Calculations on corundum-type V2O3 with OFR2 yield a theoretical E_g of 0.00 eV. Experiment gives V2O3 (phase not stated) a band gap of 0.66 eV (low-temperature insulating phase).

With PBEsol+DMFT, we obtain for Mo3AsP2 [No. 155] a theoretical E_g of 0.00 eV.